Calculated properties

formula, system, theory, distance from the Ni antisite atom to the nearest other Ni atom [Å], shortest Ni-Al bond length at the antisite atom [Å], q_Bader(Ni antisite) [e], Hirshfeld spin moment of the Ni antisite atom [μ_B], volume of the Voronoi polyhedron around the Ni antisite atom [Å^3]
Ni substituting for Al at the Σ5 (210)[001] symmetric tilt grain boundary in NiAl with the CsCl structure, "most stable site, one antisite atom per 0.73 nm²", r2SCAN, 2.53, 2.61, -0.62, 0.00, 13.3